Formula & Symmetry & Method & Remark & Formation energy from the elements [eV/atom] & experiment \\
\hline
Si6Ta2Zr & C222 & MACE-MPA-0 (machine-learned potential) & - & -0.5 & - \\
N2NbRu2 & R3m & DFT-PBE & doubtful: the cell's symmetry or starting geometry may have kept it from a lower structure & 0.2 & - \\
Ba2O6SnZr & P4/mmm & DFT-PBEsol & - & -2.9 & - \\
C3NbTa5 & Cm & PET-MAD-S 1.6 (machine-learned potential) & - & -0.7 & - \\
WHfCSi & R3m & DFT (r2SCAN) & - & -0.3 & - \\
ReS3TeTi & P3m1 & vdW-DF-C09 & doubtful: it includes the strain energy of another functional's geometry & -0.8 & - \\
CdCuInO3 & P3m1 & MACE-MPA-0 (machine-learned potential) & - & -1.0 & - \\
HfO5W & I4mm & DFT-PBEsol & doubtful: it includes the strain energy of another functional's geometry & -2.6 & - \\
Ga2AlP3 & C2221 & DFT-PBEsol & doubtful: it includes the strain energy of another functional's geometry & -0.4 & - \\
CoGdSn4 & Pmma & PBE+U & - & -0.1 & - \\
BaO6Sc2Sn & P4/mmm & DFT-PBEsol & - & -2.4 & - \\
BaPbTi2O6 & Pmm2 & DFT (r2SCAN) & doubtful: it includes the strain energy of another functional's geometry & -3.0 & - \\
Ag4ClI3 & P3m1 & MACE-MPA-0+D3(BJ) (machine-learned potential) & - & -0.4 & - \\
BeS2SeZn2 & Imm2 & PET-MAD-S 1.6 (machine-learned potential) & - & -1.0 & - \\
C5Sn3 & P-43m & DFT-PBE & doubtful: it includes the strain energy of another functional's geometry & 1.2 & - \\
As6B3Ga2In & P3m1 & PET-OMAD-S (machine-learned potential) & doubtful: it includes the strain energy of another functional's geometry & 0.2 & - \\
CrMn3O6 & R3 & TPSS & doubtful: it includes the strain energy of another functional's geometry & -1.8 & - \\
HfO8Si3 & R3m & SevenNet-l3i5 (machine-learned potential) & - & -2.9 & - \\
Ba2SiVS6 & P-3m1 & DFT-PBE & doubtful: it includes the strain energy of another functional's geometry & -1.3 & - \\
Ca2YMn3O7 & Pmmm & PBE+U & - & -2.6 & - \\
copper antimony diselenide (CuSbSe2) & R3m & AM05 & doubtful: it includes the strain energy of another functional's geometry & 0.0 & CuSbSe2 (Pnma): formation enthalpy -98.5 kJ/mol (298 K, EMF) \\
AlGaIn2S6 & Cm & RPBE & doubtful: it includes the strain energy of another functional's geometry & -0.6 & - \\
Lu2MgO4 & I4/mmm & revPBE+D3(BJ) & doubtful: it includes the strain energy of another functional's geometry & -3.0 & - \\
Se4TaW & P-6m2 & rSCAN & doubtful: it includes the strain energy of another functional's geometry & -0.8 & - \\
CaCdO2 & P-4m2 & DFT (r2SCAN) & doubtful: it includes the strain energy of another functional's geometry & -2.1 & - \\
Ag3Co2Ru & P2/m & DFT-PBEsol & - & 0.5 & - \\
SnSSe & P3m1 & r2SCAN+D3(BJ) & doubtful: it includes the strain energy of another functional's geometry & -0.5 & - \\
CaCo10Ti & P6/mmm & DFT-PBE & doubtful & 0.1 & - \\
Ag3Al4Cu3La2 & Amm2 & PBE+D3(BJ) & doubtful: it includes the strain energy of another functional's geometry & -0.3 & - \\
SrPbTi2O6 & P4mm & PW91 & doubtful: it includes the strain energy of another functional's geometry & -2.7 & - \\
Ni3Pd3Sb2 & I-4m2 & MACE-MPA-0 (machine-learned potential) & - & -0.2 & - \\
Au2In3PdSn6 & Cm & DFT (r2SCAN) & doubtful: it includes the strain energy of another functional's geometry & -0.1 & - \\